Calculated properties

| Crystal | Space group | Case | Functional | Remark | Result |
|---|---|---|---|---|---|
| amorphous indium-gallium oxide (1:2 In:Ga) | - | O atom (neighbours Ga at 1.85 Å (which has 4 O), In at 2.10 Å (5 O), In at 2.16 Å (5 O)), defect-free, melt-quenched sample 5, broadened by 1 eV, energy scale aligned to the experimental peak of ZnO | r2SCAN with a full core hole | such values missed their lab check; a learned potential made the glass | rising-edge energy at 0.25 Mb in the O K-edge absorption spectrum 532.01 eV; normalized first moment of the O K-edge XAS spectrum over 528–548 eV 538.38 eV; O K-edge XAS peak position (1st of 4 peaks) 533.6 eV; O K-edge NEXAFS peak energy (2nd peak out of 4) 535.9 eV; O K-edge XAS peak energy E_peak (3rd of 4) 539.2 eV; oxygen K-edge absorption peak energy (4th of 4 peaks) 546.2 eV |
| an extra Ni atom in amorphous WO3 | - | charge +2, mean over cells | r²SCAN | a learned potential made the glass | Ni Bader charge, transition-state configuration of migration 1.39 e; net spin moment at the transition state of migration 2 μB; d_min(Ni–X), X = any atom, migration saddle point 1.86 angstrom; strain energy of the glass at the transition state of migration 2.25 eV |
| wurtzite AlN | P63mc | interstitial N next to interstitial N, charge 0, C1 symmetry, local vibrational mode: the 2nd highest of 3, mainly a stretch of N-N | r²SCAN | - | fraction of the mode's kinetic energy on the other of the two defect N atoms 0.60; fractional contribution to the kinetic energy of the mode from one nitrogen atom located 1.39 Å from the defect nitrogen 0.34; mode kinetic energy fraction on Al at 1.81 Å from the defect's N 0.03; inclination to the c axis of the motion of the other atom of the defect's nitrogen pair 76 deg |
| clean anatase TiO2(101) surface | - | ordered monolayer of the phosphonic acid C11H23O3P (R-PO(OH)2 → RPO3H* + H*, R = undec-10-enyl, H* on a surface anion), 3.45 × 10¹⁴ molecules/cm², 2 per cell | rev-vdW-DF2 | not checked against measurements | reaction energy per molecule relative to the uncoated surface and gas-phase molecules (negative = favorable) -2.91 eV; areal reaction energy ΔE/A (uncoated surface and gas as reference, ΔE < 0 favorable) -10.0 eV/nm² |
| Al2O3 on (0001)-oriented GaN | - | Ga atom (bonded to 3 N at 1.86 to 1.88 Å; 2.0 Å from the defect's centre; 4.1 Å into the GaN from the interface at the Ga face (0001) of GaN) at interstitial H (charge +1; 2.2 Å into the GaN from the interface at the Ga face (0001) of GaN) in a stack | r2SCAN ΔSCF on HSE06 geometries | atoms' shifts narrowly missed their lab check; one small model of the interface; the glass has partly ordered | EB(Ga 2p, with defect) − EB(Ga 2p, same atom without defect) 1.16 eV |
| gaseous AgC5F6HN2, the monomer of Ag3(C5HF6N2)3 (C5HF6N2 has SMILES FC(F)(F)c1cc(C(F)(F)F)[n-]n1) | - | from the P-1 polymorph, 2 formula units per primitive cell, treated with an ordered model of its disorder | rev-vdW-DF2 | - | permanent electric dipole moment (μ) 6.84 D; lowest harmonic frequency ω_min 12 cm⁻¹ |
| near-interface Ga dangling bond with three N back-bonds at HfO2/GaN(0001) | - | 0.7 Å into the GaN from interface 1, the Ga face, (0001), of GaN against HfO2, total charge 0, reaction: Ga• + NH3 → Ga-NH2 + H | HISS | one path at one site in one model; the released atom ends up bonded, not free; the path may cross electronic states; an end point may not be fully relaxed; may include a change elsewhere in the stack; more than one step, with one saddle converged; the products have a lower arrangement; the end differs between HSE06 and r2SCAN; not checked against measurements | Ea,rev 1.11 eV |
| N2H4* dissociation to NH2NH* + H* on CH2CHCH2/Ir(211) with 1.8 CH2CHCH2 species/nm² | - | A = 1.09 nm² | optB88-vdW//rev-vdW-DF2 | the same calculation in rev-vdW-DF2 missed its lab check on clean surfaces' barriers | activation barrier relative to the adsorbed reactant 0.59 eV; reverse Ea relative to isolated adsorbed products 1.29 eV; change in transition-state energy from the clean surface, with both energies relative to the gas 0.37 eV |
| HfSiO4 | I41/amd, No. 141 | Cu-on-Hf substitution, charge -1, spin 1, about C2v symmetry, nucleus: O with 1 Si at 1.63 Å, 1 Cu at 1.99 Å and 1 Hf at 2.26 Å, 1.99 Å from the atom with the most spin, mean of 2 alike | r2SCAN on HSE06 geometries | in a test radical the isotropic part was over 25% off the all-electron value | isotropic ¹⁷O hyperfine constant A_iso -35.7 MHz; A_dip(¹⁷O) (A∥ = A_iso + 2A_dip) -10.4 MHz |
| amorphous Al2O3 film on a monolayer of MoS2 | - | S atom (bonded to 3 Mo at 2.39 Å; 3.1 Å from the defect's centre; 1.5 Å into the monolayer MoS2 from the interface) at an O dangling bond (backed by two Al) (charge -1; 1.1 Å into the amorphous Al2O3 from the interface) in a stack | r2SCAN ΔSCF on HSE06+D3(BJ) geometries | atoms' shifts narrowly missed their lab check; one small model of the interface; includes a wider rearrangement of the stack | S 2p XPS shift relative to the mean line of pristine monolayer MoS2 -0.29 eV |
| the product complex of the gas-phase ligand exchange Sb(N(CH3)2)3 + Al(CH3)3 → Sb(N(CH3)2)2(CH3) + Al(N(CH3)2)(CH3)2 | - | singlet | ωB97X-D3(BJ) | - | ΔS(298 K, 1 bar) relative to separated reactants -217.1 J/(mol K); length of the additional N-Al bond between the two reactants 1.99 angstrom; Mayer bond order (MBO) of the additional N–Al bond linking the reactants 0.52; total Hirshfeld charge of the reactant 1 fragment 0.10 e |
| cubic BAs | F-43m | Be on B's site next to C on As's site, in its lowest form at each charge | DD-r2SCAN | the pair may not be bound; not checked against measurements | lowest principal elastic dipole moment at charge -2 and EF = Ev (positive sign: defect expands the lattice) -10.6 eV; second-largest principal value of the elastic dipole tensor Pij at q = -2 with the Fermi level at the valence band edge (positive sign for expansion) -10.6 eV; highest elastic dipole principal value for the defect with charge -2, Fermi level at the top of the valence band (expansion positive) -7.3 eV |
| hydroxylated wz-ZnO(0001) with 5.6 bridging OH per nm² | - | reaction O-H* + In(acac)3 → O-In(acac)2* + Hacac (first ligand exchange), surface supercell of 1.08 nm² | ωB97M-V//r2SCAN+rVV10 | not checked against measurements; the polar slab has an unscreened field | reaction energy ΔE, separated reactants → separated products -0.61 eV; E(separated products, best site found) − E(separated reactants) -0.83 eV; reaction energy from separated reactants to adsorbed products, before desorption -1.86 eV; product desorption energy 1.24 eV |
| Zn2SnO4 (P4122) with H at 1.56% of the O positions and a dopant density of 7.7×10^20 cm^-3 | - | neutral charge state, periodic dopant images, 3 Zn and 1 Sn nearest neighbours, cell held at the pristine r2SCAN lattice, site symmetry 1, SOC neglected | r²SCAN | not checked against measurements; the Fermi level is uncertain | EF − E_CBM 0.818 eV |
| amorphous Si3N4 with 4.3 F and 4.3 NH per nm² | - | etch step (*N)3SiF + H(g) → (*N)2SiHF + *N• (H• breaking the Si-N back bond, from the Si side), at a site with one Si that starts bonded to F at 1.58, N at 1.73, N at 1.77 and N at 1.80 Å, whose 1.80 Å bond breaks, 1.16 nm² cell | RPBE//r2SCAN+rVV10 | not checked against measurements; its edge-sharing tetrahedra may be unusually reactive; one patch of a glass that a learned potential made; one site of one small amorphous model; the surface is metastable, as it has a lower form | product energy minus the sum of the isolated reactant energies -0.63 eV |
| O(2×1)/Mo(110) with threefold-hollow adsorption at θ_O = 0.5 | - | C atom (in C9H21O3Ti; bonded to 3 H and C; one of 6 alike) of reacted Ti(OiPr)4 (split into C9H21O3Ti (on Mo and O) and C3H7O (on Mo)), coverage 0.55 × 10¹⁴ cm⁻² | r2SCAN ΔSCF on r2SCAN+rVV10 geometries | not checked against measurements; other products may be lower | core-level C 1s binding-energy shift (relative to C bonded to 3 H and C in gaseous Ti(OiPr)4, after adding the adsorbate-free surface's work function) -0.41 eV; initial-state part of the C 1s shift (relative to C bonded to 3 H and C in gaseous Ti(OiPr)4, after adding the adsorbate-free surface's work function) 1.03 eV; final-state (screening) part of the C 1s shift (relative to C bonded to 3 H and C in gaseous Ti(OiPr)4, after adding the adsorbate-free surface's work function) -1.44 eV |
| initially clean Al(110) with 8.9 F atoms added per nm² | - | recoil ejection of F from the surface, F recoil perpendicular to and away from the surface, outermost site, 1 F–Al surface bond, cell area 0.90 nm², 0 K | r²SCAN | this method missed its lab check on differences between elements' cohesive energies | energy to remove a neutral F atom to infinity without relaxation 7.12 eV |
| interstitial H near the interface of Si3N4 on Si(111) | - | 2.4 Å into the Si from interface 1, bonded to 1 Si at charge +1, bonded to 1 Si at charge -1 | HSE06 | one site in one model; one charge is only metastable; this method missed its lab check | (+1/0) charge transition level above the Si VBM 1.67 eV; trap depth below the Si conduction band, +1/0 transition -0.54 eV; +1/0 trap level above the valence band edge of amorphous Si3N4 3.14 eV; (+1/0) charge transition level below the CBM of amorphous Si3N4 1.30 eV; (+1/-1) charge transition level above the Si VBM 1.29 eV; trap depth below the Si conduction band, +1/-1 transition -0.17 eV |
| decomposition of SiCl4* to SiCl3* + Cl* over Ni/Si-terminated NiSi(111) in the presence of coadsorbed CO (6.9 nm⁻²) | - | A = 1.16 nm² | RPBE//rev-vdW-DF2 | the surface itself rearranges; the reactant is unbound in this method, so this means little | activation barrier relative to the adsorbed reactant 2.53 eV |
| HfZrO4 | Pc, No. 7 | W-on-Hf substitution next to a La-on-Zr substitution, polar orthorhombic phase, Hf and Zr in alternate (001) planes, charge -2, spin 3/2, about C1 symmetry, nucleus: W with 6 O at 2.05 to 2.21 Å, part of the defect and with the most spin | HSE06 | transition-metal guests' couplings missed their lab check; much of the isotropic part may be the PAW potential's error; the PAW potential made test molecules' isotropic parts too large; the orbital term is left out, and may be large; the isotropic part lacks core polarization; in a test radical the isotropic part was over 25% off the all-electron value | ¹⁸³W Fermi contact coupling a_iso -118 MHz |
| Sb2Te3 | - | knocked-on tellurium atom, tetradymite structure, primary knock-on with 6 Sb bonds, 140 atoms at 0 K, r2SCAN+rVV10 cell, initial momentum along [0.61 -1 0.39 -0.08], 37° from the nearest bonded neighbour, 1.6 Å impact parameter on the Te atom 4.0 Å ahead, recoil energy 20.6 eV, single run | HSE06 on r2SCAN geometries | not checked against measurements | stored energy of the relaxed damage 1.58 eV |
| hydroxylated α-cristobalite SiO2(101) (single silanols, 4.9 OH/nm²) | - | surface O atom (bonded to H and Si, and to Zr of the adsorbate; level with the adsorbate-free surface's top heavy atom) beside the adsorbed product of the step O-Zr(NEtMe)3* + O3 → O-Zr(NEtMe)2(NMeCHMe-OOOH)* (earlier: Zr(NEtMe)4 binds at O-H and loses NEtMe as HNEtMe), coverage 0.61 × 10¹⁴ cm⁻² | r2SCAN on r2SCAN+rVV10 geometries | the product may have lower forms | initial-state Bader charge of O (no core hole) -1.48 e; q_Bader(O) with the core hole (hole charge included) -0.90 e |
| a-SiO2/a-InGaZnO4 stack (model 2) | - | O atom (bonded to 1 Si at 1.64 Å, 1 In at 2.11 Å and 1 Zn at 2.18 Å; 2.9 Å from the defect's centre; 0.4 Å into the amorphous InGaZnO4 from the interface) at N on O's site with added H (charge 0; 0.6 Å into the amorphous InGaZnO4 from the interface) in a stack | HSE06 | one small model of the interface | IAO partial charge on O in the ground state -0.98 e |
| clean monoclinic ZrO2(-111) slab | - | Cl atom (in Cl3Si; bonded to Si, and to Zr of the surface; Cl-Si 2.26 Å, Cl-surface Zr 2.66 Å) of the adsorbed product of the step SiCl3* → SiCl2* + Cl* (earlier: Si2Cl6 dissociates at its bond to SiCl3; SiCl3 = trichlorosilyl), coverage 0.75 × 10¹⁴ cm⁻² | PBEsol ΔSCF on r2SCAN+rVV10 geometries | its lab check passed, but had no case like this; the product may have lower forms | binding energy Eb of the chlorine 2p3/2 level with respect to the vacuum level of the surface without adsorbates (calibrated to one measured line) 204.12 eV |